Calculated properties

Formula, Symmetry, System, Functional, Remark, Result
ZnF2 (bulk), P42/mnm, etch reaction ZnF2(s) + 2 THF(g) → ZnF2(THF)2(g), r2SCAN+rVV10, -, net reaction energy per atom removed 1.10 eV
outward diffusion of S at the ferromagnetic Co(0001) surface, -, "θ = 2.1 S atoms nm⁻², segregation from the preferred site 2.15–4.3 Å deep to the preferred surface site", RPBE on rescaled rev-vdW-DF2 geometries, "not checked against measurements; metastable, as a structure with a displaced host atom lies lower; the saddle leads to a state with a displaced host atom; not the effective barrier, as the route passes a lower minimum that would trap the atom", "transition-state energy relative to the initial state, excluding zero-point energy 0.12 eV"
ZrSi2, Cmcm, "Fe migration by the vacancy mechanism, on Zr's site, paired with a vacancy of Zr, axes c < a < b", r2SCAN meta-GGA, this method missed its lab check; may not be converged with the cell's size, diffusion activation energy at constant vacancy concentration 3.01 eV
"SiMe3(NMe2) adsorbed on diamond(111), with one H on each top C atom", -, "undissociated, 1.14 molecules/nm²", r2SCAN+rVV10, -, minimum nonbonded H(ads)···H(surf) distance 2.22 Å
clean Cu(111), -, "band of the C-O stretch of CO bonded to Mo (the higher in wavenumber of 2 such; one mode per cell) at the reacting site after the step Mo(CO)6 → Mo(CO)5* + CO*, cell area 0.9 nm²", r2SCAN+rVV10, such values missed their lab check in r2SCAN+rVV10; the product may have lower forms, harm. freq. 2106 cm^-1
trigonal Ni2Al3, P-3m1, "K diffusion via vacancies, substitutional on the Ni site, paired with a Ni vacancy, chemical potentials limited by the elemental phases or spontaneous vacancy formation, competing compounds neglected", RPBE on r2SCAN geometries, the same calculation in r2SCAN missed its lab check; an upper bound; diffusion in real samples may be far faster, Ni-rich activation energy for diffusion via equilibrium vacancies 2.29 eV; Al-rich activation energy for diffusion via equilibrium vacancies 0.81 eV
gas-phase dissociative ionization e⁻ + GaMe2(hmds) → GaMe2 + hmds⁺ (rearranged) + 2 e⁻, -, hmds: bis(trimethylsilyl)amido, B2GP-PLYP-D3(BJ)//ωB97X-D3(BJ), not checked against measurements, 0 K thermochemical threshold energy 9.84 eV
Ag atom occupying an Ta site in amorphous Ta39Al14N47, -, arithmetic mean over sites, r2SCAN meta-GGA, not checked against measurements; a learned potential made the glass, substitutional formation energy referenced to bulk Ag and bulk Ta 2.67 eV
SiH2SiH2* on Mo3Si(110) (Si-terminated) with 17.7 F per nm² pre-adsorbed, -, surface cell area 1.35 nm², RPBE//rev-vdW-DF2, "the same calculation in rev-vdW-DF2 missed its lab check on clean surfaces; the surface itself rearranges; only a state on top of the layer, and a chemisorbed one may have been missed", energy of formation from SiH4(g) and H2(g) 2.19 eV
zircon (ZrSiO4), -, "La incorporated on the Zr sublattice (LaZr), charge +1, spin 1, about C1 symmetry, nucleus: La with 8 O at 2.30 to 2.60 Å, part of the defect, 4.86 Å from the atom with the most spin", PBEsol on HSE06 geometries, the defect's images may have set the spin's place, spin-up minus spin-down electron count in the atom's Voronoi cell 0.015 electrons
cubic ordered Ga0.875Al0.125As, F-43m, "Rh incorporated on the Al sublattice (RhAl), chemically ordered alloy", r2SCAN with HSE06 band edges, "spin-orbit coupling matters here, and is left out; less sure for a partly filled d or f shell; a charge may not be stable", (2-/-) CTL above the VBM 1.39 eV; (2-/-) CTL below the CBM 0.09 eV
monoclinic ZrO2, P21/c, "Au on Zr's site, charge 0, spin 1/2, about C1 symmetry", r2SCAN on HSE06 geometries, this charge is never the stable one, total spin population on the Au atoms 0.01 electrons; total spin population on the O atoms 1.02 electrons; total spin population on the Zr atoms -0.03 electrons
OH-terminated amorphous SiO2 (4.1 OH nm⁻²), -, "band of the antisymmetric deformation of CH3 bonded to N (2 modes per cell) at the reacting site after the step (O)2Hf(NEtMe)2* + H2O → (O)2Hf(NEtMe)(OH)* + HNEtMe (earlier: Hf(NEtMe)4 binds at O-H and loses NEtMe as HNEtMe, then the grafted group loses NEtMe as HNEtMe to another O-H), cell area 1.5 nm²", DFT (PBEsol), "not checked against measurements; one small patch, and a learned potential made the glass; the product may have lower forms", "integrated IR absorption intensity per cell, polarised along the surface normal 4.1 km/mol"
ordered Hf0.5Zr0.5O2, Pc, "Ga–vacancy complex (GaHf–VO), polar orthorhombic phase, Hf and Zr in alternate (001) planes, charge +2, spin 1/2, on the O site with 2 Hf and 1 Zr at a mean 2.11 Å, about C1 symmetry, nucleus: O with 1 Ga at 1.93 Å and 2 Zr at 2.12 to 2.25 Å, 2.64 Å from the atom with the most spin", r2SCAN on HSE06 geometries, in a test radical the isotropic part was over 25% off the all-electron value, isotropic ¹⁷O hyperfine constant A_iso -9.20 MHz; ¹⁷O anisotropic hfi parameter (A∥ − a)/2 -8.98 MHz
bare Rh(111), -, "surface Rh atom (bonded to 9 Rh, and to C of the adsorbate; 0.1 Å above the adsorbate-free surface's top heavy atom; one of 2 alike) beside intact adsorbed CpH, coverage 1.01 per nm²", r2SCAN ΔSCF on r2SCAN+rVV10 geometries, "its lab check passed, but had no case like this", BE(Rh 3d5/2) relative to the Fermi edge with single-line experimental calibration 306.92 eV; Rh 3d5/2 binding energy shift relative to the substrate peak -0.30 eV; initial-state contribution to the Rh 3d5/2 core-level shift relative to the substrate peak -0.49 eV; final-state (screening) contribution to the Rh 3d5/2 binding energy shift from the substrate line 0.19 eV
the fifth transition state in the aqueous oxidation of the In-P bond of In(OH)2(H2O)-PH2 (a cluster model of InP) by H2O2, -, "2 further explicit waters, etchant at 1 mol/L, multistep oxidation; at this point: 2 H transfers", B3LYP-D4/C-PCM, -, d(In–P) for the bond to the leaving group 2.555 Å; imaginary frequency magnitude 384 cm^-1
In vacancy near the pseudomorphic In0.5Ga0.5As/InP(001) interface, -, "5.1 Å into the In0.5Ga0.5As from interface 1, at a site bonded to 4 As, Fermi level at the VBM of In0.5Ga0.5As, against tetragonal In", r2SCAN meta-GGA, one site in one model; not checked against measurements, E^f (q = -1) 3.57 eV; E^f (q = -2) 3.75 eV; E^f (q = -3) 4.15 eV
surface reaction cyclo[CCHCHCHCHCH](ads) → cyclo[CCCHCHCHCH](ads) + H(ads) on Pt(111), -, -, RPBE//rev-vdW-DF2, -, E_a from the adsorbed reactant 0.32 eV
alpha-Al2O3(0001) bearing 5.1 terminal OH/nm² and 5.1 bridging OH/nm², -, "etch step *Al + *OH + HCl(g) → *Al-Cl + H2O(g) (HCl turning OH into H2O), 1.37 nm² surface cell", r2SCAN+rVV10, the saddle covers only a later part of the step, "computed HOMO–LUMO gap of the thin slab at the transition state, including surface states 5.47 eV"
amorphous SiO2 on amorphous InGaZnO4 (model 2), -, Zn atom (bonded to 2 O at 1.91 to 1.93 Å and 1 N at 1.92 Å; bonded to the added N; 1.0 Å into the amorphous InGaZnO4 from the interface) at an O vacancy with 2 N in place of 2 O beside it (charge 0; 2.6 Å into the amorphous InGaZnO4 from the interface) in a stack, HSE06 hybrid DFT, one small model of the interface; includes a wider rearrangement of the stack; atoms move off their sites, q_IAO(Zn) in the ground state 1.49 e
β-Si3N4(0001) surface with 6.0 OH/nm² and 6.0 NH/nm², -, "one impact of a neutral 25 eV Ar atom, θ = 0°, aim point 0.1 Å from the topmost Si atom, impact parameters 0.96 Å to O at 1.2 Å above the top and 1.84 Å to H at 1.1 Å above the top, T = 0 K", r2SCAN molecular dynamics, "not checked against measurements; one trajectory, not a mean", angle of reflection θ_r of Ar relative to the normal 15 deg; scattering angle θ of reflected argon (from the direction of incidence) 165 deg
Sb on Ta's site in amorphous Ni50Ta50, -, mean over sites, RPBE on r2SCAN geometries, not checked against measurements; a learned potential made the glass; only 2 sites gave a value; sites were chosen for an easy hop of the host's atom, attractive interaction energy with a neighbouring Ta vacancy (negative if repulsive) 0.62 eV; vacancy-mediated migration barrier into an adjacent Ta vacancy 0.37 eV
c-boron nitride, -, "antisite N on the B sublattice (NB), total spin moment of 0 μB in the +2 charge state and 1 μB in the +1 charge state", HSE06 hybrid DFT, such values missed their lab check, "lattice relaxation energy in charge state +2, starting from the relaxed structure of charge state +1 1.46 eV; Huang–Rhys factor S for relaxation in charge state +2 from the geometry of charge state +1 16; effective harmonic phonon energy of the q = +2 potential energy curve in the +2/+1 configuration coordinate diagram 86 meV; lattice relaxation energy in charge state +1, starting from the relaxed structure of charge state +2 2.90 eV; Huang–Rhys factor S for relaxation in charge state +1 from the geometry of charge state +2 33; effective harmonic phonon energy of the q = +1 potential energy curve in the +2/+1 configuration coordinate diagram 85 meV"
hexagonal ZrB2 (zirconium boride), P6/mmm, "O interstitial migration, fast-diffusion direction, which lies in the (001) plane, H2O/H2 atmosphere at 1 bar per gas, dilute-limit model excluding compound formation", PBEsol + harmonic transition-state theory on rescaled r2SCAN geometries and vibrations, not checked against measurements, base-10 logarithm of the permeability in atoms per meter per second at 100 °C -45.3; base-10 logarithm of the permeability in atoms per meter per second at 400 °C -16.1; base-10 logarithm of the permeability in atoms per meter per second at 800 °C -2.3
amorphous In-Ga-Zn oxide (In:Ga:Zn = 3:1:1), -, "O atom (bonded to 3 In and 1 Zn; 2.70 Å from the defect) at an O vacancy holding one H (charge -1; as H on metal; the missing O was bonded to 4 In; nearest metals In at 2.1 Å, In at 2.1 Å, In at 2.5 Å, In at 2.6 Å and In at 2.8 Å)", r2SCAN meta-GGA, "such values missed their lab check; a learned potential made the glass; it may ionize in a larger cell; metals trap two of the electrons, and in HSE06 such forms are almost never as stable as charge +1", electric quadrupole coupling constant C_Q of the O-17 nucleus 2.32 MHz; EFG tensor asymmetry 0.28
nitrogen vacancy with an added hydrogen atom near the interface of Si3N4 deposited on the polar faces of Al0.25Ga0.75N, -, "interface 1, a-Si3N4 on the metal face of Al0.25Ga0.75N(0001), 1.2 Å into the Si3N4", r2SCAN meta-GGA, one site in one model; the defect moves or rebonds away from this site; not checked against measurements, "binding energy of H relative to an interstitial H 5.7 Å into the amorphous Si3N4, E_F at the conduction-band minimum of Al0.25Ga0.75N (positive = bound) -0.36 eV"
bixbyite In2O3, Ia-3, "N on O's site next to a vacancy of In, charge +1, spin 1/2, on the In site with 6 O at a mean 2.19 Å, about C1 symmetry, nucleus: In with 6 O at 2.12 to 2.30 Å, 3.04 Å from the atom with the most spin", r2SCAN on HSE06 geometries, this charge is never the stable one, C_Q(¹¹⁵In) 182 MHz; spin-up minus spin-down electron count in the atom's Voronoi cell 0.009 electrons
amorphous phase of In-Ga-Zn-O with 10:1:1 cation stoichiometry, -, "O atom (bonded to 4 In; 3.00 Å from the defect) at an O vacancy holding one H (charge -1; as H on metal; the missing O was bonded to 3 In and 1 Ga; nearest metals In at 1.8 Å, Ga at 1.9 Å, In at 2.4 Å, In at 2.8 Å and In at 3.4 Å)", LAK on r2SCAN geometries, "such values missed their lab check; a learned potential made the glass; it may ionize in a larger cell; metals trap two of the electrons, and in HSE06 such forms are almost never as stable as charge +1", electric quadrupole coupling constant C_Q of the O-17 nucleus 2.02 MHz
gaseous SbH(iPr)2, -, name: hydridodiisopropylantimony, binary-encounter-Bethe (BEB) theory on Hartree-Fock orbitals with an ωB97M-V threshold, not checked against measurements, total electron-impact ionization cross section at 10 eV 0.552 Å²; total electron-impact ionization cross section at 12 eV 1.50 Å²; total electron-impact ionization cross section at 15 eV 3.52 Å²; total electron-impact ionization cross section at 20 eV 8.31 Å²; total electron-impact ionization cross section at 30 eV 15.2 Å²; total electron-impact ionization cross section at 50 eV 20.4 Å²
H2(ads) on Ir(211) precovered with cyclopentadienyl (Cp) groups at 2.2 per nm², -, surface cell area 1.82 nm², optB88-vdW//rev-vdW-DF2, the same calculation in rev-vdW-DF2 missed its lab check on clean surfaces; it may split as it lands, ΔE_ads (negative for stable adsorption) -0.15 eV
amorphous In-Ga-O with In:Ga = 1:2, -, "O atom (of a hydroxyl; neighbours In at 2.13 Å (which has 6 O), In at 2.17 Å (6 O); H at 0.980 Å; 0.98 Å from the defect) at interstitial H (charge +1; as a hydroxyl; nearest metals Ga at 2.4 Å, In at 2.5 Å, Ga at 2.6 Å, In at 2.7 Å and Ga at 2.8 Å), convolved with a 1 eV broadening function, energies calibrated on the observed peak of ZnO", r2SCAN with half a core hole, such values missed their lab check; a learned potential made the glass, leading-edge position of the O K-edge XAS at σ_abs = 0.25 Mb 532.96 eV; centroid energy of the O K-edge absorption spectrum between 528 and 548 eV 539.78 eV; O K-edge absorption peak energy (single peak) 539.5 eV
Ge(110) surface with H termination, -, "reaction Si2H6(g) + H* → Si2H5* + H2(g) (exchange with a surface group; the molecule's Si atom gives one of its own H atoms to the leaving group, and takes the surface's) at a surface Ge atom, 1.36 nm² surface cell", r2SCAN+rVV10, -, "d(Si–Ge) at the TS (bond formed) 3.83 Å; d(Si–H) at the TS (bond formed) 3.00 Å; d(H–H) at the TS (bond formed) 1.07 Å; R(Si-H) in the transition-state geometry, shorter of the two bonds broken 1.56 Å; transition-state interatomic distance of the Si–H bond broken in the reaction, larger of two values 1.64 Å; TS bond length of the Ge–H bond that is cleaved 1.54 Å"